First-principles data

[PET-OMat-S (machine-learned potential)] InCu₂Pt₃ [Cmmm], (010) face, d_slab = 18.1 Å: surface formation energy = 1.27 J/m2
[MACE-MPA-0 (machine-learned potential)] Cd4ZnO5 [R3m], (11-20) surface, 5.2 Å film: surface formation energy = 0.70 J/m2
[vdW-DF3-opt2] Ru₂CaGeAs [I4mm], (100) face, d_slab = 4.2 Å (remark: doubtful: it includes the strain energy of another functional's geometry): surface formation energy = 1.70 J/m2
[GGA-PBEsol] NiAg2Cu4 [I4mm], (100) surface, 5.5 Å film (remark: doubtful: the cells may differ in a second way, such as a distortion that only some of them made, so their differences needn't come from the stated change): surface formation energy = 1.67 J/m2
[r2SCAN+D3(BJ)] ZrYAs [I4/mmm], (100) face, d_slab = 6.1 Å: surface formation energy = 1.71 J/m2
[BEEF-vdW] antifluorite Mg₂C, (111) face, d_slab = 18.8 Å: surface formation energy = 0.94 J/m2
[BEEF-vdW] pyrite-type SiN₂, (110) face, d_slab = 6.3 Å (remark: doubtful: it includes the strain energy of another functional's geometry): surface formation energy = 4.32 J/m2
[HSE06 hybrid DFT] Ga₂Cu₂ScMg [P3̄m1], (112̄0) face, d_slab = 8.5 Å (remark: doubtful: it includes the strain energy of another functional's geometry): surface formation energy = 1.40 J/m2
[GGA-PBEsol] Nb2CN [P63/mmc], (11-20) surface, 7.8 Å film: surface formation energy = 2.75 J/m2
[HSE06 hybrid DFT] YLaS₂ [R3̄m], (112̄0) face, d_slab = 3.9 Å (remark: doubtful: it includes the strain energy of another functional's geometry): surface formation energy = 1.06 J/m2
[SG4] GaPtLa₂ [P2₁/m], (010) face, d_slab = 8.6 Å (remark: doubtful: it includes the strain energy of another functional's geometry): surface formation energy = 1.04 J/m2
[r2SCAN meta-GGA] La₃As₂S [Immm], (010) face, d_slab = 9.0 Å: surface formation energy = 0.66 J/m2